Calculated properties

Task: estimate the r2SCAN result for the (010) surface of HgZn2Te3 (Cc) (6.6 Å slab).
Answer: electron affinity χ 3.7 eV

Task: estimate the HSE06 result for substitutional N on the Ge site (next to 1 Ge, 1 Si and 2 Sn) in Si3Ge2Sn (Cm) (1 in every 12 substituted).
Answer: calculated HOMO-LUMO gap 0.000 eV

Q: What does r2SCAN+SOC give for LaCu2GeSi (I4mm)?
A: The DOS within ~0.4 eV of E_F is 0.270 states/eV per atom.

Q: What does HSE06 give for NaPSe3 (C2/m)?
A: The calculated E_gap is 2.2 eV.

Q: What does PBEsol give for the (010) surface of ordered Rb0.5Na2.5As (Immm) (4.5 Å slab)?
A: The specific surface energy is 0.3 J/m^2.

Q: What does HSEsol+SOC give for the (110) surface of half-Heusler ZrNiGe (F-43m) (8.2 Å film)?
A: The electron affinity χ is 3.6 eV.

Q: What does r2SCAN give for Sc2S3 (C2/c)?
A: The lattice constant a is 6.485 Å, the b is 10.96 Å and the c-axis length is 6.361 Å.

Task: estimate the PBEsol result for a neutral native Ta interstitial in TaNiTe2 (Pmna) (32 atoms per supercell).
Answer: DOS within ~0.4 eV of E_F 0.463 states/eV per atom

Q: What does PBEsol give for Pt2Al3 (P-3m1)?
A: The DOS within ~0.4 eV of E_F is 0.196 states/eV per atom.

Task: estimate the WC result for ZrNi4Cu (F-43m).
Answer: DOS within ~0.4 eV of E_F 0.726 states/eV per atom

Q: What does HSE06 give for a neutral native Ga interstitial in ordered In0.875Ga0.125As0.875Sb0.125 (Cm) (32-atom cell, μ_i = μ_i(pure element)) (remark: doubtful: it includes the strain energy of another functional's geometry)?
A: The defect formation energy is 2.4 eV.

Task: estimate the r2SCAN result for ordered Ca3Sn0.25Si0.75O (Pm).
Answer: enthalpy of formation -1.7 eV per atom

Task: estimate the HSE06 result for a neutral V-on-Ir antisite in V2IrC (P63/mmc) (32-atom cell).
Answer: DOS within ~0.4 eV of E_F 0.447 states/eV per atom

Task: estimate the MEAM (force field) result for the (110) surface of Pd2Cu (I4/mmm) (9.6 Å slab).
Answer: specific surface energy 1.7 J/m^2

Task: estimate the LDA result for the (001) surface of PbF3 (Fm-3m) (18.0 Å slab).
Answer: electron affinity χ 6.4 eV

Q: What does PBEsol give for a neutral S vacancy (next to 3 Cr and 1 Cu) in Cu2Cr3AsS8 (R-3m) (28-atom cell)?
A: The DOS within ~0.4 eV of E_F is 0.289 states/eV per atom, the spin polarization around the Fermi energy is 52.10 %, the net spin magnetisation per cell is 16.01 Bohr magnetons and the max. atomic spin moment m_s is 2.540 Bohr magnetons.

Task: estimate the HSE06 result for the (100) surface of Mg2AgGaS4 (I-42m) (11.4 Å slab).
Answer: calculated E_gap 2.5 eV

Q: What does PBEsol give for substitutional Br on the Te site in a sheet of TaWS3Te (1 in every 6 substituted) (remark: doubtful)?
A: The electron work function is 5.6 eV.

Q: What does LDA give for the (100) surface of Cu2In2Sb (C2/m) (4.3 Å film)?
A: The DOS within ~0.2 eV of E_F is 0.765 states/eV per atom.

Q: What does HSE06 give for B2Si2Ge2AsP (P-4)?
A: The calculated E_gap is 0.7 eV.

Q: What does r2SCAN give for substitutional Nb on the Mg site in antifluorite Mg2C (1 in every 32 substituted) (remark: doubtful: the moment doesn't fit the electron count, so bands are partly filled on this k-mesh)?
A: The net spin magnetisation per cell is 2.778 Bohr magnetons and the max. atomic spin moment m_s is 0.966 Bohr magnetons.

Task: estimate the optB88-vdW result for substitutional Br on the Te site (site 1 of 2) in Cu2CdGeSTe3 (Cm) (1 in every 12 substituted) (remark: doubtful: it includes the strain energy of another functional's geometry).
Answer: energy of substitution -0.4 eV

Task: estimate the EAM (force field) result for ZrNi2Cu (I4/mmm).
Answer: bulk modulus B 124 GPa

Task: estimate the PBEsol+DMFT result for IrNi5 (P-62m).
Answer: largest lasting magnetic moment of any d shell in the paramagnetic regime 0.294 Bohr magnetons and largest instantaneous d-shell magnetic moment 1.062 Bohr magnetons

Q: What does r2SCAN+rVV10 give for ordered ZrSiTe0.5Se0.25S0.25 (I4mm)?
A: The cell volume per atom is 20 Å^3/atom.

Q: What does r2SCAN give for LaRhBN (P4/nmm)?
A: The enthalpy of formation is -1.3 eV per atom.

Task: estimate the PBEsol result for substitutional W on the Ta site in TiTa2B4 (Immm) (1 in every 10 substituted).
Answer: energy of substitution 0.7 eV

Q: What does LDA give for HfZrSe4I4 (P1) (remark: doubtful: it includes the strain energy of another functional's geometry)?
A: The ZrSe2I2–HfSe2I2 mixing energy (P-1 endmembers as reference) is 0.055 meV per atom.

Task: estimate the PBEsol result for FeCo5Al4 (P4/mmm).
Answer: enthalpy of formation -0.5 eV per atom

Task: estimate the PBEsol result for CoNi3CuAl5 (P4mm).
Answer: lattice constant a 2.861 Å and c-axis length 14.48 Å

Task: estimate the HSE06 result for a neutral Se vacancy (next to 1 Cd, 2 Hg and 1 Zn) in CdHgZn2Se4 (Pm) (32-atom cell, from the pure elements) (remark: doubtful: it includes the strain energy of another functional's geometry).
Answer: defect formation energy 1.5 eV

Q: What does r2SCAN give for BaAgInP2 (C2/m)?
A: The CBM effective mass is 0.16 mₑ.